We ran DFT-r2SCAN on Ni₂HoB₂ (space group C2/c, No. 15) (no spin) and found that its energy of formation is -0.62 eV per atom.
When Y<sub>2</sub>AuGe (space group Amm2) is calculated with DFT-r2SCAN, the energy of formation is -0.99 eV per atom.